Si(110) with H termination away from the reaction site, reaction PH2C(CH3)3(g) → PHC(CH3)3* + H* (dissociative adsorption) at two bonded surface atoms (bare Si and bare Si), 1.25 nm² cell by RPBE//r2SCAN+rVV10 (remark: not checked against measurements) → adsorption energy before reaction, E(adsorbed) − E(separated) -0.52 eV, product energy referenced to the separated reactants -1.16 eV